Simulation summary

| compound | symmetry | case | functional | remark | result | expt. |
|---|---|---|---|---|---|---|
| S7 Se3 Sn5 | Cm | isolated sheet, 2 layers | PBE+D3(BJ) | - | cleavage energy 0.36 J/m2 | - |
| Ge4 Si2 W3 | Fmm2 | - | r²SCAN | doubtful: it includes the strain energy of another functional's geometry | mixing enthalpy with respect to I4/mmm WSi2 and I4/mmm WGe2 25.48 meV atom⁻¹ | - |
| Y2TaNbO8 | C2 | neutral Nb vacancy, 48-atom cell, from the pure elements | r²SCAN | - | energy of formation 17.35 eV | - |
| Au3 Cu5 Sn8 | P2/m | lead dopant on a tin site (Pb_Sn) (site 3 of 4), 1 in 16 | r²SCAN | - | unit cell dimension a 5.225 Å; b lattice parameter 4.220 Å; cell length c 14.74 Å; mean distance between the dopant and its 6 nearest neighbours 2.870 Å; relative change in volume per atom 0.707 % | - |
| Cd2 O7 Zn5 | R3m | neutral zinc monovacancy (V_Zn) (site 3 of 5), 42-atom cell, from the pure elements | PBE | - | energy of formation 5.20 eV | - |
| anatase-type ZrO2 | I4_1/amd | (100) slab, 4.0 Å film | MACE-MPA-0 (machine-learned potential) | - | γ_surf 0.73 J/m2 | ZrO2 (amorphous): mean surface energy 0.5 J/m² (surface in air, drop solution calorimetry) |
| Mo1 Nb1 S2 Se2 | P3m1 | - | GFN1-xTB (tight binding) | - | electronic DOS in a window of about ±0.4 eV centered on the Fermi energy 0.523 states/eV per atom | - |
| rutile GeO2 | P4_2/mnm | (001) slab, 5.8 Å film | r²SCAN | - | γ_surf 1.31 J/m2 | - |
| C11b WSi2 | - | (100) slab, 8.1 Å film | PET-OMAD-S (machine-learned potential) | - | γ_surf 2.81 J/m2 | - |
| In2 N1 P1 | P3m1 | (11-20) slab, 3.9 Å film | WC | - | IP 5.28 eV | - |
| In1 Sb1 Se1 Te2 | R3m | isolated sheet, 1 layer | PBE+D3(BJ) | - | cleavage energy 0.45 J/m2 | - |
| vacancy-ordered double perovskite Cs2ZrI6 | - | (111) slab, 6.7 Å film | PBEsol | - | IP 5.71 eV | - |
| ZnZrO3 | C2/m | - | PBE | - | mean separation ⟨d⟩ between zirconium and its 6 closest neighbors 2.121 Å | - |
| S1 Te1 W1 | R3m | isolated sheet, 2 layers | PBE | doubtful: the gap is so narrow that the bands may be crossed or inverted | calculated VBM–CBM gap 0.03 eV | - |
| C2 Cs2 Pt1 | P-3m1 | - | r²SCAN | - | enthalpy of formation -0.23 eV atom⁻¹ | - |
| ZrMo2S6 | Cm | sheet, 1 layer | PBE+D3(BJ) | - | enthalpy of formation -0.97 eV atom⁻¹ | - |
| Cr1 Mn1 Te2 | R3m | (11-20) slab, 8.9 Å film | LDA | - | electronic DOS in a window of about ±0.2 eV centered on the Fermi energy 0.953 states/eV per atom; DOS spin polarization near EF -17.82 %; maximum spin magnetic moment on a single atom 3.977 μB | - |
| Al1 As2 In3 P2 | Fmm2 | - | PBEsol | - | mean atomic volume 25.3 Å³ per atom | - |
| La2YScO6 | Cm | (010) surface, 3.7 Å film | HSE06 | - | calculated lowest direct bandgap 4.404 eV | - |
| GaS | P-6m2 | - | PBE+D3(BJ) | - | electron effective mass 0.47 m0 | - |
| 1T-TiSe2 | P-3m1 | sheet, 1 layer | r2SCAN+D3(BJ) | doubtful | vacuum work function 5.40 eV | - |
| CdI2-type NiO2 | - | isolated sheet, 3 layers | HSE03 | - | calculated VBM–CBM gap 2.30 eV | - |
| Sn3C2Ge | P3m1 | (11-20) surface, 3.8 Å film | r²SCAN | - | γ_surf 0.73 J/m2 | - |
| C5 Ta4 Zr1 | C2/m | titanium dopant on a tantalum site (Ti_Ta) (site 2 of 2), 1 in 12 | r2SCAN+SOC | doubtful: it includes the strain energy of another functional's geometry | substitution energy -0.92 eV | - |